Task: estimate the a mean-field microkinetic model on RPBE//rev-vdW-DF2 (worse than guessing on published processes) result for thermal ALD of Rh on Rh(111) from [RhCl(CO)2]2, then HCHO (doses: 10 Pa for 2 s then 100 Pa for 10 s, with 5 s purges) (remark: this model missed its lab check; the model has no sink for the precursor's carbon, so any that stays limits growth; unlimited, CVD-like growth from an endless supply of gas).
Answer: net Rh gain per ALD cycle at a substrate temperature of 200 °C 15 atoms/nm², net Rh gain per ALD cycle at a substrate temperature of 300 °C 890 atoms/nm² and net Rh gain per ALD cycle at a substrate temperature of 400 °C 2700 atoms/nm²